Computed values

β-aluminum titanate (Cmcm) by rigid-ion Morse (force field) (remark: doubtful: it relaxed to a cell whose proportions differ from the given one's by over 8%) → shear modulus (Hill average) 86.97 GPa, Young's modulus (Hill average) 225.6 GPa, Poisson's ratio (Hill average) 0.297, longitudinal speed of sound in a polycrystal 9.034 km/s, transverse speed of sound in a polycrystal 4.854 km/s, elastic Debye temperature 743.5 K [expt.: Young's modulus = 17 GPa (ceramic), Poisson's ratio = 0.2]